Simulation summary

compound; system; functional; remark; most negative segregation energy from an interstitial site in bulk NiAl (negative if segregation is favoured) [eV]
interstitial H atom at the NiAl(110) / N-terminated wz-AlN(000-1) coincidence heterointerface; 0.93 nm² of interface per solute atom, surface cell ratio 8:11, relative rotation 12.4°, residual AlN strain 3.7% / -2.7%; r²SCAN; "not checked against measurements; an idealized interface, with no sites tried inside the AlN"; -0.88